{"formula": "Co8Nb3Ti", "sg": "P3m1, trigonal", "case": "tantalum-for-niobium substitution (Ta_Nb) (next to 12 Co and 4 Nb), site fraction 1/9", "xc": "MACE-MPA-0 (machine-learned potential)", "substitutional energy [eV]": -0.24}
{"formula": "MgNb3O8", "sg": "Cm", "xc": "vdW-DF3-opt2", "density of electronic states g(E) within roughly 0.4 eV on either side of the Fermi level [states/eV per atom]": 0.242}
{"formula": "ordered ScIn0.5Ga2Al0.5As4", "sg": "Pm, monoclinic", "xc": "PET-OMat-S (machine-learned potential)", "aggregate shear-wave velocity VS [km s⁻¹]": 2.141, "Debye temperature from elastic constants [K]": 241.9}
{"formula": "Ti4MoSi3", "sg": "Cmmm", "case": "neutral Si-on-Mo antisite, 32-atom cell", "xc": "r2SCAN", "density of electronic states g(E) within roughly 0.4 eV on either side of the Fermi level [states/eV per atom]": 0.704}
{"formula": "Y4SbAsSe2", "sg": "P2/m", "case": "neutral Y interstitial, 32-atom cell, from the pure elements", "xc": "r2SCAN+SOC", "remark": "doubtful: it includes the strain energy of another functional's geometry", "formation energy E_f [eV]": 4.60}
{"formula": "TaNiP", "sg": "Pnma", "case": "(010) surface, 7.1 Å film", "xc": "r2SCAN+rVV10", "surface formation energy [J/m^2]": 2.62}
{"formula": "Hg3Cs2Ge2S8(110) slab", "sg": "P-1, triclinic", "case": "t_film = 8.0 Å", "xc": "HSE06", "E_vac − E_VBM [eV]": 6.24}
{"formula": "CoHf3Ge2", "sg": "Pnma, orthorhombic", "xc": "PET-OMat-S (machine-learned potential)", "remark": "without LO-TO splitting", "ω_max(Γ) [cm⁻¹]": 286}
{"formula": "Ti3Co2Al3", "sg": "P-62m", "case": "(10-10) surface, 17.4 Å film", "xc": "vdW-DF-cx", "E_vac − EF [eV]": 4.12}
{"formula": "Zn3NiRh2", "sg": "P-3m1, trigonal", "case": "gallium-for-zinc substitution (Ga_Zn) (next to 1 Ni, 7 Rh and 6 Zn), site fraction 1/18", "xc": "r2SCAN+rVV10", "substitutional energy [eV]": -1.00}
{"formula": "RuHf2Ge2(100) slab", "sg": "P4/mbm, tetragonal", "case": "t_film = 6.4 Å", "xc": "r2SCAN", "nearest-neighbor distance averaged over all atoms [Å]": 2.620, "film thickness measured between the outermost atomic centers [Å]": 5.560, "shortest interatomic distance [Å]": 2.487}
{"formula": "Ba2AgAuAs2", "sg": "P-6m2", "case": "(11-20) surface, 6.8 Å film", "xc": "v2-sregTM", "E_vac − E_VBM [eV]": 3.67}
{"formula": "CoCu2GeS4", "sg": "I-42m, tetragonal", "case": "boron-for-germanium substitution (B_Ge), site fraction 1/4", "xc": "r2SCAN", "remark": "not the ground state", "unit cell dimension a [Å]": 5.171, "cell parameter along the c axis [Å]": 10.48, "⟨d⟩ from the doped site to its 4 NNs [Å]": 1.970, "relative variation of the volume per atom [%]": -3.439}
{"formula": "Hg2ZnTe3", "sg": "I-4m2", "case": "Sb substituting for Te (next to 4 Hg), 1 in 15", "xc": "PET-OMAD-S (machine-learned potential)", "substitutional energy [eV]": 0.77}
{"formula": "AlIrMn2(110) slab", "sg": "F-43m, cubic", "case": "t_film = 8.3 Å", "xc": "HSE06", "E_vac − EF [eV]": 4.54}
{"formula": "V7Al", "sg": "R-3m", "case": "Tl substituting for Al, 1 in 4", "xc": "r2SCAN", "unit cell dimension a [Å]": 8.555, "cell parameter along the c axis [Å]": 10.38, "⟨d⟩ from the doped site to its 14 NNs [Å]": 2.870, "relative variation of the volume per atom [%]": 1.472}